First-principles data

Task: estimate the HSE06 result for Mn on Ge's site in diamond-cubic Ge (Fd-3m) (net spin 4 μB at charge -1 and 5 μB at charge -2).
Answer: mass-weighted structural difference ΔQ = (Σ m_i ΔR_i²)^½ between charge states -1 and -2 2.10 amu^½ Å and maximum atomic displacement between charge states -1 and -2 0.07 Å

Task: estimate the HSE06 result for the V_{O}–V_{O} complex in indium gallium zinc oxide (P2/m) (cation-ordered structure, O site coordinated by 2 Ga + 2 Zn (mean distance 1.99 Å) and O site coordinated by 2 Ga + 2 Zn (mean distance 1.99 Å), total magnetic moment 1 μB for q = +1 and 0 μB for q = 0, metastable configuration at q = +1) (remark: one charge is never the lowest (negative U)).
Answer: mass-weighted structural difference ΔQ = (Σ m_i ΔR_i²)^½ between charge states +1 and 0 5.96 amu^½ Å and maximum atomic displacement between charge states +1 and 0 0.26 Å